Crystal & System & Theory & Remark & Change in adsorption energy from the clean surface (positive if weaker) [eV] \\
\hline
COOH adsorbed on Mo(110) precovered with 2.3 (Cp) per nm² & 1.75 nm² cell & r2SCAN+rVV10//rev-vdW-DF2 & the same calculation in rev-vdW-DF2 missed its lab check on clean surfaces; the clean surface's cell may differ in width & -0.03 \\
HCOOH* on PhEt-covered Ru(0001) (1.3 PhEt nm⁻²) & 1.59 nm² cell, PhEt: ethylbenzene & r2SCAN+rVV10//rev-vdW-DF2 & the same calculation in rev-vdW-DF2 missed its lab check on clean surfaces; the clean surface's cell may differ in width & 0.13 \\